Computed values

the reaction CH3C(C)O* → CH2C(C)O* + H* on Mo(321)
functional: rev-vdW-DF2
remark: this method missed its lab check
E_a from the adsorbed reactant: 0.61 eV

H loss from cyclo[CH(O)CHCHCHCH]* to the surface, giving cyclo[CCHCH(O)CHCH]* + H*, on Ru(10-11)
functional: rev-vdW-DF2
remark: this method missed its lab check
E_a from the adsorbed reactant: 0.61 eV